DFT results

The band of the Si-O stretch of O bonded to Hf and Si (mixed with the Hf-O stretch of O bonded to Hf and Si; one mode per cell) at the reacting site after the step Hf-O-H* + ZnEt2 → Hf-O-ZnEt* + C2H6 (earlier: HfCl4 binds at O-H and loses Cl as HCl, then H2O replaces the grafted group's Cl with OH, releasing HCl (three times)) on hydroxylated (101) face of α-cristobalite SiO2 with 4.9 OH nm⁻² present as single silanols (1.6 nm² surface cell) was studied in rev-vdW-DF2 (remark: such values missed their lab check in r2SCAN+rVV10; the product may have lower forms), where its ω_harm equals 1014 1/cm.
O_i–Si_Zr in monoclinic zirconia (P2_1/c, monoclinic) (charge -2, at a 3-fold site of O, C1 symmetry, local vibrational mode: the 2nd highest of 3) was studied in PBEsol at r2SCAN's lattice (remark: its lab check passed, but had no case like this), where its harmonic vibrational frequency (72-site supercell, single k-point) equals 886 1/cm.
Within r2SCAN+rVV10, a gain peak (mostly the rock of CH3 bonded to N) in the infrared difference spectrum (after less before, reacting groups only, field normal to the surface, 20 cm-1 line width) of the step O-H* + Hf(NMe2)4 → O-Hf(NMe2)3* + HNMe2 on β-Si3N4(0001) (OH: 6.0 nm⁻², NH: 6.0 nm⁻²) (1.5 nm² surface cell) (remark: such values missed their lab check in r2SCAN+rVV10; the product may have lower forms) is found to have an ω_harm of 1287 1/cm.
The band of the wag of BH2 bonded to Ge (one mode per cell) at the reacting site after the step BH3(g) → BH2* + H* (at two bonded surface atoms (bare Ge and bare Ge)) on otherwise H-saturated Si(110) surface (1.3 nm² surface cell) was studied in rev-vdW-DF2 (remark: the product may have lower forms), where its ω_harm equals 826 1/cm.
Within r2SCAN+rVV10, the band of the torsion of CH3 bonded to three Mo (mixed with the rock of CH3 bonded to three Mo; one mode per cell) at the reacting site after the step AlMe2(OiPr) → AlMe(OiPr)* + Me* on bare Mo(110) (1.1 nm² cell) (remark: such values missed their lab check in r2SCAN+rVV10; the product may have lower forms) is found to have an ω_harm of 455 1/cm and a ν̃_harm with H replaced by ²H of 324 1/cm.
Vac_Ga–B_Ga in GaN (gallium nitride) (charge 0, C1 symmetry, local vibrational mode: the 2nd highest of 6) was studied in PBEsol at r2SCAN's lattice (remark: the ground state's spin is unsure; may lie within the host's longitudinal optical band), where its harmonic vibrational wavenumber equals 743 1/cm.
The band of the symmetric Hf-O stretch of OH bonded to two Hf (mixed with the symmetric Hf-O stretch of O bonded to two Hf; 3 modes per cell) at the reacting site before the step (O)2HfCl2* + H2O → (O)2HfCl(OH)* + HCl (earlier: HfCl4 binds at O-H and loses Cl as HCl, then the grafted group loses Cl as HCl to another O-H) on hydroxylated monoclinic HfO2(-111), with 2.3 terminal OH and 2.3 bridging OH per nm² (1.3 nm² cell) was studied in rev-vdW-DF2 (remark: such values missed their lab check in r2SCAN+rVV10; less sure, as it couples to atoms that were held), where its intensity-weighted band center in the harmonic approximation equals 465 1/cm.
Si_C–Mg_Si in 4H-silicon carbide (P6_3mc, hexagonal) (4H polytype, charge +4, Cs symmetry, local vibrational mode: the 2nd highest of 2 found about its light atoms, mostly of atoms other than the defect's Si, in a phonon gap) was studied in HSE06 at r2SCAN's lattice (remark: its lab check passed, but had no case like this; further local modes may be missing), where its harmonic vibrational wavenumber equals 657 1/cm.